Relaxed structures from a DFT study of H2O2 adsorbed on Ir(111) precovered with 1.9 (MeCp) per nm²

They can include metastable forms and reference structures, such as a clean host or a free molecule. Learned potentials proposed many of the starting structures, and made any amorphous part.

A slab (C18H23Ir150O2), relaxed in rev-vdW-DF2 with the first 100 atoms held:
193
Lattice="13.643 0 0 -6.8215 11.8152 0 0 0 27.5" pbc="T T F"
Ir 1.364 0.788 6
Ir 4.093 0.788 6
Ir 6.821 0.788 6
Ir 9.55 0.788 6
Ir 12.279 0.788 6
Ir 0 3.151 6
Ir 2.729 3.151 6
Ir 5.457 3.151 6
Ir 8.186 3.151 6
Ir 10.914 3.151 6
Ir -1.364 5.514 6
Ir 1.364 5.514 6
Ir 4.093 5.514 6
Ir 6.822 5.514 6
Ir 9.55 5.514 6
Ir -2.729 7.877 6
Ir 0 7.877 6
Ir 2.729 7.877 6
Ir 5.457 7.877 6
Ir 8.186 7.877 6
Ir -4.093 10.24 6
Ir -1.364 10.24 6
Ir 1.364 10.24 6
Ir 4.093 10.24 6
Ir 6.822 10.24 6
Ir 0 0 8.228
Ir 2.729 0 8.228
Ir 5.457 0 8.228
Ir 8.186 0 8.228
Ir 10.914 0 8.228
Ir -1.364 2.363 8.228
Ir 1.364 2.363 8.228
Ir 4.093 2.363 8.228
Ir 6.822 2.363 8.228
Ir 9.55 2.363 8.228
Ir -2.729 4.726 8.228
Ir 0 4.726 8.228
Ir 2.729 4.726 8.228
Ir 5.457 4.726 8.228
Ir 8.186 4.726 8.228
Ir -4.093 7.089 8.228
Ir -1.364 7.089 8.228
Ir 1.364 7.089 8.228
Ir 4.093 7.089 8.228
Ir 6.821 7.089 8.228
Ir -5.457 9.452 8.228
Ir -2.729 9.452 8.228
Ir 0 9.452 8.228
Ir 2.729 9.452 8.228
Ir 5.457 9.452 8.228
Ir 0 1.575 10.456
Ir 2.729 1.575 10.456
Ir 5.457 1.575 10.456
Ir 8.186 1.575 10.456
Ir 10.914 1.575 10.456
Ir -1.364 3.938 10.456
Ir 1.364 3.938 10.456
Ir 4.093 3.938 10.456
Ir 6.822 3.938 10.456
Ir 9.55 3.938 10.456
Ir -2.729 6.301 10.456
Ir 0 6.301 10.456
Ir 2.729 6.301 10.456
Ir 5.457 6.301 10.456
Ir 8.186 6.301 10.456
Ir -4.093 8.665 10.456
Ir -1.364 8.665 10.456
Ir 1.364 8.665 10.456
Ir 4.093 8.665 10.456
Ir 6.821 8.665 10.456
Ir -5.457 11.027 10.456
Ir -2.729 11.027 10.456
Ir 0 11.027 10.456
Ir 2.729 11.027 10.456
Ir 5.457 11.027 10.456
Ir 1.364 0.788 12.684
Ir 4.093 0.788 12.684
Ir 6.821 0.788 12.684
Ir 9.55 0.788 12.684
Ir 12.279 0.788 12.684
Ir 0 3.151 12.684
Ir 2.729 3.151 12.684
Ir 5.457 3.151 12.684
Ir 8.186 3.151 12.684
Ir 10.914 3.151 12.684
Ir -1.364 5.514 12.684
Ir 1.364 5.514 12.684
Ir 4.093 5.514 12.684
Ir 6.822 5.514 12.684
Ir 9.55 5.514 12.684
Ir -2.729 7.877 12.684
Ir 0 7.877 12.684
Ir 2.729 7.877 12.684
Ir 5.457 7.877 12.684
Ir 8.186 7.877 12.684
Ir -4.093 10.24 12.684
Ir -1.364 10.24 12.684
Ir 1.364 10.24 12.684
Ir 4.093 10.24 12.684
Ir 6.822 10.24 12.684
Ir 0.001 0.011 14.908
Ir 8.188 0.002 14.901
Ir 10.917 0.009 14.9
Ir 1.349 2.35 14.918
Ir 9.561 2.348 14.927
Ir 4.087 2.367 14.881
Ir 6.821 2.361 14.904
Ir 12.279 2.36 14.91
Ir -2.72 4.723 14.902
Ir -0.003 4.72 14.901
Ir 2.721 4.742 14.918
Ir 5.452 4.738 14.895
Ir 8.188 4.727 14.893
Ir -4.096 7.108 14.914
Ir -1.364 7.097 14.905
Ir 1.377 7.081 14.909
Ir 4.088 7.091 14.911
Ir 6.816 7.088 14.896
Ir -5.447 9.444 14.908
Ir -0.008 9.445 14.9
Ir 2.742 9.442 14.904
Ir -2.733 9.454 14.913
Ir 5.442 9.451 14.917
Ir -4.085 11.808 14.899
Ir -1.382 11.81 14.912
Ir 1.341 8.679 17.047
Ir 6.832 8.669 17.048
Ir -5.466 11.035 17.039
Ir 5.459 11.011 17.049
Ir 2.749 1.589 17.063
Ir 5.444 1.599 17.085
Ir 8.177 1.581 17.101
Ir 1.378 3.943 17.063
Ir 4.1 3.904 17.055
Ir 6.819 3.944 17.076
Ir 9.523 3.965 17.053
Ir -2.728 6.277 17.056
Ir -0.011 6.298 17.067
Ir 5.483 6.286 17.148
Ir 8.175 6.283 17.072
Ir 0.023 11.033 17.053
Ir 2.71 11.028 17.064
Ir -1.364 3.97 17.161
Ir -1.338 8.654 17.162
Ir 0.027 1.572 17.274
Ir 10.897 1.572 17.254
Ir 2.712 6.28 17.273
Ir -4.114 8.64 17.273
Ir 4.098 8.687 17.275
Ir -2.717 11.058 17.266
C -1.357 3.381 19.217
C 5.009 6.571 19.211
C -1.85 8.965 19.217
H 1.268 11.53 19.233
C 11.517 1.097 19.304
C 13.007 1.08 19.308
C -0.181 2.444 19.264
C 11.093 2.469 19.253
C 3.619 6 19.26
C 2.645 7.058 19.314
C 4.789 8.058 19.259
C -3.239 8.387 19.261
C 3.382 8.354 19.313
C -4.216 9.443 19.305
C -2.077 10.452 19.262
C -3.485 10.74 19.304
O 7.969 1.623 19.428
H 6.989 1.781 19.36
H -0.074 0.256 19.75
H 10.926 0.295 19.747
H 0.773 2.775 19.682
H 10.137 2.813 19.654
H 3.448 5 19.664
H -3.413 7.392 19.676
H 5.558 8.715 19.672
H -1.316 11.108 19.688
H -3.911 11.645 19.739
H 1.659 6.962 19.768
H -5.207 9.345 19.751
H 2.96 9.252 19.767
H 7.006 6.455 20.047
O 8.031 0.28 20.066
H 6.123 4.916 20.06
H -0.435 5.12 20.108
H -2.215 5.17 20.088
H -0.711 7.346 20.096
H 0.122 8.922 20.103
C -1.344 4.512 20.225
C 6.013 6.002 20.195
C -0.854 8.428 20.225
H 5.687 6.198 21.234
H -1.367 4.111 21.256
H -1.209 8.614 21.256

A slab (C18H23Ir150O2), relaxed in rev-vdW-DF2 with the first 100 atoms held:
193
Lattice="13.643 0 0 -6.8215 11.8152 0 0 0 27.5" pbc="T T F"
Ir 1.364 0.788 6
Ir 4.093 0.788 6
Ir 6.821 0.788 6
Ir 9.55 0.788 6
Ir 12.279 0.788 6
Ir 0 3.151 6
Ir 2.729 3.151 6
Ir 5.457 3.151 6
Ir 8.186 3.151 6
Ir 10.914 3.151 6
Ir -1.364 5.514 6
Ir 1.364 5.514 6
Ir 4.093 5.514 6
Ir 6.822 5.514 6
Ir 9.55 5.514 6
Ir -2.729 7.877 6
Ir 0 7.877 6
Ir 2.729 7.877 6
Ir 5.457 7.877 6
Ir 8.186 7.877 6
Ir -4.093 10.24 6
Ir -1.364 10.24 6
Ir 1.364 10.24 6
Ir 4.093 10.24 6
Ir 6.822 10.24 6
Ir 0 0 8.228
Ir 2.729 0 8.228
Ir 5.457 0 8.228
Ir 8.186 0 8.228
Ir 10.914 0 8.228
Ir -1.364 2.363 8.228
Ir 1.364 2.363 8.228
Ir 4.093 2.363 8.228
Ir 6.822 2.363 8.228
Ir 9.55 2.363 8.228
Ir -2.729 4.726 8.228
Ir 0 4.726 8.228
Ir 2.729 4.726 8.228
Ir 5.457 4.726 8.228
Ir 8.186 4.726 8.228
Ir -4.093 7.089 8.228
Ir -1.364 7.089 8.228
Ir 1.364 7.089 8.228
Ir 4.093 7.089 8.228
Ir 6.821 7.089 8.228
Ir -5.457 9.452 8.228
Ir -2.729 9.452 8.228
Ir 0 9.452 8.228
Ir 2.729 9.452 8.228
Ir 5.457 9.452 8.228
Ir 0 1.575 10.456
Ir 2.729 1.575 10.456
Ir 5.457 1.575 10.456
Ir 8.186 1.575 10.456
Ir 10.914 1.575 10.456
Ir -1.364 3.938 10.456
Ir 1.364 3.938 10.456
Ir 4.093 3.938 10.456
Ir 6.822 3.938 10.456
Ir 9.55 3.938 10.456
Ir -2.729 6.301 10.456
Ir 0 6.301 10.456
Ir 2.729 6.301 10.456
Ir 5.457 6.301 10.456
Ir 8.186 6.301 10.456
Ir -4.093 8.665 10.456
Ir -1.364 8.665 10.456
Ir 1.364 8.665 10.456
Ir 4.093 8.665 10.456
Ir 6.821 8.665 10.456
Ir -5.457 11.027 10.456
Ir -2.729 11.027 10.456
Ir 0 11.027 10.456
Ir 2.729 11.027 10.456
Ir 5.457 11.027 10.456
Ir 1.364 0.788 12.684
Ir 4.093 0.788 12.684
Ir 6.821 0.788 12.684
Ir 9.55 0.788 12.684
Ir 12.279 0.788 12.684
Ir 0 3.151 12.684
Ir 2.729 3.151 12.684
Ir 5.457 3.151 12.684
Ir 8.186 3.151 12.684
Ir 10.914 3.151 12.684
Ir -1.364 5.514 12.684
Ir 1.364 5.514 12.684
Ir 4.093 5.514 12.684
Ir 6.822 5.514 12.684
Ir 9.55 5.514 12.684
Ir -2.729 7.877 12.684
Ir 0 7.877 12.684
Ir 2.729 7.877 12.684
Ir 5.457 7.877 12.684
Ir 8.186 7.877 12.684
Ir -4.093 10.24 12.684
Ir -1.364 10.24 12.684
Ir 1.364 10.24 12.684
Ir 4.093 10.24 12.684
Ir 6.822 10.24 12.684
Ir 0.006 0.01 14.915
Ir 8.189 0.002 14.902
Ir 10.919 0.003 14.897
Ir -1.361 2.366 14.911
Ir 1.348 2.356 14.91
Ir 4.087 2.366 14.881
Ir 6.824 2.36 14.905
Ir 9.558 2.356 14.916
Ir -2.706 4.723 14.918
Ir -0.009 4.718 14.905
Ir 2.719 4.741 14.92
Ir 5.452 4.739 14.893
Ir 8.186 4.728 14.89
Ir -4.096 7.107 14.914
Ir -1.363 7.096 14.901
Ir 1.378 7.082 14.912
Ir 4.088 7.093 14.911
Ir 6.814 7.091 14.895
Ir -5.447 9.444 14.907
Ir -0.008 9.446 14.901
Ir 2.742 9.443 14.904
Ir -2.733 9.455 14.912
Ir 5.441 9.451 14.916
Ir -4.084 11.807 14.901
Ir -1.379 11.811 14.914
Ir 9.52 3.964 17.046
Ir 1.342 8.681 17.048
Ir 6.832 8.666 17.049
Ir -5.468 11.034 17.043
Ir 2.752 1.586 17.057
Ir 5.445 1.599 17.084
Ir 8.185 1.585 17.105
Ir 10.902 1.569 17.142
Ir 1.376 3.944 17.054
Ir 4.095 3.902 17.052
Ir 6.82 3.944 17.076
Ir -2.727 6.29 17.056
Ir -0.014 6.308 17.065
Ir 5.482 6.286 17.146
Ir 8.17 6.286 17.068
Ir 0.026 11.037 17.053
Ir 2.72 11.035 17.073
Ir 5.457 11.013 17.057
Ir -1.34 8.653 17.161
Ir 0.018 1.555 17.262
Ir -1.387 3.965 17.31
Ir 2.713 6.281 17.272
Ir -4.115 8.643 17.275
Ir 4.097 8.688 17.278
Ir -2.713 11.059 17.271
C 11.407 1.84 19.197
C 5.011 6.567 19.209
C -1.852 8.944 19.216
C 12.777 1.248 19.262
C 0.116 2.298 19.306
C 11.612 3.325 19.334
C -0.615 3.594 19.33
C 3.621 5.996 19.257
C 2.647 7.053 19.315
C 4.79 8.054 19.26
C 3.384 8.349 19.316
C -3.25 8.386 19.26
C -4.212 9.456 19.306
C -2.058 10.434 19.265
C -3.462 10.743 19.309
H 1.394 11.569 19.261
O 8.011 1.659 19.41
H 7.028 1.802 19.36
H 12.947 0.24 19.648
H 1.111 2.195 19.742
H 9.591 4.022 19.713
H 3.452 4.995 19.66
H -3.439 7.396 19.68
H 5.559 8.711 19.673
H -1.285 11.081 19.685
H 10.628 1.389 19.826
H -0.177 4.483 19.79
H 1.662 6.955 19.77
H 2.964 9.248 19.771
H -5.204 9.371 19.751
H -3.876 11.649 19.751
H 7.009 6.45 20.043
O 8.098 0.327 20.08
C 10.616 4.147 20.101
H 6.126 4.91 20.051
H -2.774 5.216 20.07
H -0.749 7.29 20.074
H 0.121 8.846 20.1
C 6.016 5.996 20.191
C -0.868 8.375 20.219
H 10.614 3.81 21.155
H 5.691 6.187 21.231
H -1.218 8.556 21.253

A slab (C18H23Ir150O2), relaxed in rev-vdW-DF2 with the first 100 atoms held:
193
Lattice="13.643 0 0 -6.8215 11.8152 0 0 0 27.5" pbc="T T F"
Ir 1.364 0.788 6
Ir 4.093 0.788 6
Ir 6.821 0.788 6
Ir 9.55 0.788 6
Ir 12.279 0.788 6
Ir 0 3.151 6
Ir 2.729 3.151 6
Ir 5.457 3.151 6
Ir 8.186 3.151 6
Ir 10.914 3.151 6
Ir -1.364 5.514 6
Ir 1.364 5.514 6
Ir 4.093 5.514 6
Ir 6.822 5.514 6
Ir 9.55 5.514 6
Ir -2.729 7.877 6
Ir 0 7.877 6
Ir 2.729 7.877 6
Ir 5.457 7.877 6
Ir 8.186 7.877 6
Ir -4.093 10.24 6
Ir -1.364 10.24 6
Ir 1.364 10.24 6
Ir 4.093 10.24 6
Ir 6.822 10.24 6
Ir 0 0 8.228
Ir 2.729 0 8.228
Ir 5.457 0 8.228
Ir 8.186 0 8.228
Ir 10.914 0 8.228
Ir -1.364 2.363 8.228
Ir 1.364 2.363 8.228
Ir 4.093 2.363 8.228
Ir 6.822 2.363 8.228
Ir 9.55 2.363 8.228
Ir -2.729 4.726 8.228
Ir 0 4.726 8.228
Ir 2.729 4.726 8.228
Ir 5.457 4.726 8.228
Ir 8.186 4.726 8.228
Ir -4.093 7.089 8.228
Ir -1.364 7.089 8.228
Ir 1.364 7.089 8.228
Ir 4.093 7.089 8.228
Ir 6.821 7.089 8.228
Ir -5.457 9.452 8.228
Ir -2.729 9.452 8.228
Ir 0 9.452 8.228
Ir 2.729 9.452 8.228
Ir 5.457 9.452 8.228
Ir 0 1.575 10.456
Ir 2.729 1.575 10.456
Ir 5.457 1.575 10.456
Ir 8.186 1.575 10.456
Ir 10.914 1.575 10.456
Ir -1.364 3.938 10.456
Ir 1.364 3.938 10.456
Ir 4.093 3.938 10.456
Ir 6.822 3.938 10.456
Ir 9.55 3.938 10.456
Ir -2.729 6.301 10.456
Ir 0 6.301 10.456
Ir 2.729 6.301 10.456
Ir 5.457 6.301 10.456
Ir 8.186 6.301 10.456
Ir -4.093 8.665 10.456
Ir -1.364 8.665 10.456
Ir 1.364 8.665 10.456
Ir 4.093 8.665 10.456
Ir 6.821 8.665 10.456
Ir -5.457 11.027 10.456
Ir -2.729 11.027 10.456
Ir 0 11.027 10.456
Ir 2.729 11.027 10.456
Ir 5.457 11.027 10.456
Ir 1.364 0.788 12.684
Ir 4.093 0.788 12.684
Ir 6.821 0.788 12.684
Ir 9.55 0.788 12.684
Ir 12.279 0.788 12.684
Ir 0 3.151 12.684
Ir 2.729 3.151 12.684
Ir 5.457 3.151 12.684
Ir 8.186 3.151 12.684
Ir 10.914 3.151 12.684
Ir -1.364 5.514 12.684
Ir 1.364 5.514 12.684
Ir 4.093 5.514 12.684
Ir 6.822 5.514 12.684
Ir 9.55 5.514 12.684
Ir -2.729 7.877 12.684
Ir 0 7.877 12.684
Ir 2.729 7.877 12.684
Ir 5.457 7.877 12.684
Ir 8.186 7.877 12.684
Ir -4.093 10.24 12.684
Ir -1.364 10.24 12.684
Ir 1.364 10.24 12.684
Ir 4.093 10.24 12.684
Ir 6.822 10.24 12.684
Ir -0.001 0.009 14.903
Ir 8.19 0 14.891
Ir 10.916 0.012 14.906
Ir -1.367 2.367 14.912
Ir 1.353 2.361 14.899
Ir 4.092 2.361 14.903
Ir 6.816 2.362 14.904
Ir 9.567 2.356 14.899
Ir -2.713 4.723 14.915
Ir -0.012 4.723 14.917
Ir 2.72 4.742 14.912
Ir 5.452 4.735 14.902
Ir 8.191 4.729 14.884
Ir -4.091 7.106 14.906
Ir -1.365 7.102 14.907
Ir 1.376 7.082 14.906
Ir 4.087 7.091 14.914
Ir 6.813 7.091 14.897
Ir -2.729 9.447 14.912
Ir -0.015 9.435 14.915
Ir 2.744 9.443 14.908
Ir 8.191 9.44 14.914
Ir 5.442 9.452 14.913
Ir -4.091 11.808 14.898
Ir -1.373 11.813 14.914
Ir 9.511 3.957 17.041
Ir -2.731 6.289 17.046
Ir 1.347 8.677 17.047
Ir 0.037 11.041 17.046
Ir 2.724 1.577 17.071
Ir 5.459 1.578 17.107
Ir 8.176 1.57 17.07
Ir 1.377 3.941 17.061
Ir 4.088 3.912 17.054
Ir 6.833 3.946 17.077
Ir -0.003 6.307 17.065
Ir 8.17 6.281 17.063
Ir 6.827 8.674 17.054
Ir -5.477 11.044 17.05
Ir -2.734 11.043 17.142
Ir 2.711 11.042 17.066
Ir 5.457 11.018 17.055
Ir 0.025 1.56 17.166
Ir 5.483 6.283 17.157
Ir 10.889 1.56 17.268
Ir -1.359 3.965 17.274
Ir 2.715 6.281 17.28
Ir -4.128 8.656 17.261
Ir -1.338 8.674 17.307
Ir 4.096 8.691 17.273
C -0.486 1.844 19.22
C 5 6.58 19.217
C -2.76 10.463 19.197
C 11.76 1.288 19.261
H 3.82 2.361 19.269
C 10.798 2.356 19.306
C -0.691 3.334 19.265
C -2.096 3.644 19.309
C 3.606 6.015 19.269
C 2.638 7.078 19.315
C 4.786 8.068 19.258
C -3.517 8.189 19.303
C -2.029 8.189 19.327
C 3.38 8.371 19.31
C -3.95 9.561 19.261
C -1.569 9.555 19.334
O 5.614 1.687 19.404
H 6.174 2.507 19.356
H 11.575 0.294 19.673
H 9.802 2.271 19.743
H 0.083 3.983 19.68
H 3.435 5.021 19.688
H -4.098 7.374 19.738
H 5.559 8.723 19.666
H -4.908 9.905 19.654
H 0.028 10.977 19.711
H -2.518 4.545 19.755
H 1.649 6.986 19.767
H -1.469 7.37 19.786
H 2.962 9.275 19.755
H -2.772 11.362 19.828
H 0.584 0.174 20.087
H 1.497 1.697 20.096
O 4.382 2.188 20.085
H 6.092 4.932 20.106
H 6.991 6.463 20.063
H 0.452 9.277 20.054
C -0.359 10.017 20.096
C 0.494 1.263 20.221
C 5.994 6.022 20.217
H -0.646 10.176 21.152
H 0.153 1.461 21.255
H 5.665 6.239 21.25

A slab (C18H23Ir150O2), relaxed in rev-vdW-DF2 with the first 100 atoms held:
193
Lattice="13.643 0 0 -6.8215 11.8152 0 0 0 27.5" pbc="T T F"
Ir 1.364 0.788 6
Ir 4.093 0.788 6
Ir 6.821 0.788 6
Ir 9.55 0.788 6
Ir 12.279 0.788 6
Ir 0 3.151 6
Ir 2.729 3.151 6
Ir 5.457 3.151 6
Ir 8.186 3.151 6
Ir 10.914 3.151 6
Ir -1.364 5.514 6
Ir 1.364 5.514 6
Ir 4.093 5.514 6
Ir 6.822 5.514 6
Ir 9.55 5.514 6
Ir -2.729 7.877 6
Ir 0 7.877 6
Ir 2.729 7.877 6
Ir 5.457 7.877 6
Ir 8.186 7.877 6
Ir -4.093 10.24 6
Ir -1.364 10.24 6
Ir 1.364 10.24 6
Ir 4.093 10.24 6
Ir 6.822 10.24 6
Ir 0 0 8.228
Ir 2.729 0 8.228
Ir 5.457 0 8.228
Ir 8.186 0 8.228
Ir 10.914 0 8.228
Ir -1.364 2.363 8.228
Ir 1.364 2.363 8.228
Ir 4.093 2.363 8.228
Ir 6.822 2.363 8.228
Ir 9.55 2.363 8.228
Ir -2.729 4.726 8.228
Ir 0 4.726 8.228
Ir 2.729 4.726 8.228
Ir 5.457 4.726 8.228
Ir 8.186 4.726 8.228
Ir -4.093 7.089 8.228
Ir -1.364 7.089 8.228
Ir 1.364 7.089 8.228
Ir 4.093 7.089 8.228
Ir 6.821 7.089 8.228
Ir -5.457 9.452 8.228
Ir -2.729 9.452 8.228
Ir 0 9.452 8.228
Ir 2.729 9.452 8.228
Ir 5.457 9.452 8.228
Ir 0 1.575 10.456
Ir 2.729 1.575 10.456
Ir 5.457 1.575 10.456
Ir 8.186 1.575 10.456
Ir 10.914 1.575 10.456
Ir -1.364 3.938 10.456
Ir 1.364 3.938 10.456
Ir 4.093 3.938 10.456
Ir 6.822 3.938 10.456
Ir 9.55 3.938 10.456
Ir -2.729 6.301 10.456
Ir 0 6.301 10.456
Ir 2.729 6.301 10.456
Ir 5.457 6.301 10.456
Ir 8.186 6.301 10.456
Ir -4.093 8.665 10.456
Ir -1.364 8.665 10.456
Ir 1.364 8.665 10.456
Ir 4.093 8.665 10.456
Ir 6.821 8.665 10.456
Ir -5.457 11.027 10.456
Ir -2.729 11.027 10.456
Ir 0 11.027 10.456
Ir 2.729 11.027 10.456
Ir 5.457 11.027 10.456
Ir 1.364 0.788 12.684
Ir 4.093 0.788 12.684
Ir 6.821 0.788 12.684
Ir 9.55 0.788 12.684
Ir 12.279 0.788 12.684
Ir 0 3.151 12.684
Ir 2.729 3.151 12.684
Ir 5.457 3.151 12.684
Ir 8.186 3.151 12.684
Ir 10.914 3.151 12.684
Ir -1.364 5.514 12.684
Ir 1.364 5.514 12.684
Ir 4.093 5.514 12.684
Ir 6.822 5.514 12.684
Ir 9.55 5.514 12.684
Ir -2.729 7.877 12.684
Ir 0 7.877 12.684
Ir 2.729 7.877 12.684
Ir 5.457 7.877 12.684
Ir 8.186 7.877 12.684
Ir -4.093 10.24 12.684
Ir -1.364 10.24 12.684
Ir 1.364 10.24 12.684
Ir 4.093 10.24 12.684
Ir 6.822 10.24 12.684
Ir 13.639 0.002 14.908
Ir -1.353 2.354 14.903
Ir 1.351 2.36 14.925
Ir 4.094 2.361 14.894
Ir 6.829 2.364 14.893
Ir 9.556 2.381 14.922
Ir 0.002 4.722 14.907
Ir 2.728 4.726 14.902
Ir 5.469 4.726 14.892
Ir 8.19 4.728 14.911
Ir 10.896 4.717 14.908
Ir -1.365 7.094 14.897
Ir 1.37 7.108 14.912
Ir 4.098 7.093 14.883
Ir 6.836 7.092 14.916
Ir 9.537 7.078 14.908
Ir 2.716 9.449 14.903
Ir -5.457 9.457 14.899
Ir -2.723 9.45 14.899
Ir 0.004 9.455 14.912
Ir 5.451 9.472 14.916
Ir -4.1 11.811 14.9
Ir -1.344 11.811 14.914
Ir 1.35 11.807 14.913
Ir 4.102 11.81 14.914
Ir 5.421 6.315 17.05
Ir 2.738 11.03 17.044
Ir 2.769 1.587 17.052
Ir 5.447 1.59 17.074
Ir 8.187 1.568 17.054
Ir 10.896 1.589 17.052
Ir -1.359 3.947 17.063
Ir 1.372 3.944 17.103
Ir 4.098 3.939 17.076
Ir 6.797 3.921 17.128
Ir -2.708 6.309 17.05
Ir -0.006 6.273 17.054
Ir 2.75 6.307 17.081
Ir -1.389 8.646 17.134
Ir 4.085 8.642 17.069
Ir -4.093 8.676 17.063
Ir 6.815 8.653 17.055
Ir -5.427 11.009 17.146
Ir -2.747 11.043 17.05
Ir 0.005 1.589 17.262
Ir 9.569 3.934 17.327
Ir 8.171 6.333 17.261
Ir 1.375 8.646 17.285
Ir 5.437 11.008 17.276
Ir -0.01 11.058 17.302
C 7.247 4.215 19.181
C 7.398 5.7 19.248
C -0.908 8.905 19.184
C -5.906 11.271 19.205
C 0.72 0.944 19.251
C -0.68 1.261 19.312
C 8.642 3.687 19.299
H 2.257 4.813 19.342
H -0.092 4.923 19.269
C 8.791 6.042 19.318
C 0.481 8.353 19.276
C 1.425 9.436 19.33
C -0.733 10.385 19.275
C 6.338 10.719 19.256
C 5.382 11.794 19.316
O 1.612 4.059 19.404
C 9.582 4.774 19.388
C 0.664 10.726 19.372
H 1.498 1.599 19.647
H 6.593 6.341 19.614
H 8.842 2.708 19.738
H 0.676 7.36 19.684
H 6.151 9.724 19.666
H -1.519 11.027 19.678
H -1.069 2.166 19.777
H 6.469 3.756 19.802
H 9.175 6.958 19.772
H -1.678 8.447 19.817
H 2.416 9.355 19.78
H 4.398 11.713 19.778
H 8.986 0.394 19.862
H -2.137 5.566 19.966
H -4.795 9.605 20.034
H 7.302 0.92 20.123
H 11.365 3.796 20.131
O 0.443 4.683 20.085
H -3.924 11.156 20.065
C 7.989 0.065 20.193
C 10.823 4.744 20.233
C -4.913 10.689 20.191
H -5.251 10.861 21.23
H 10.542 4.87 21.295
H 1.237 11.574 21.254
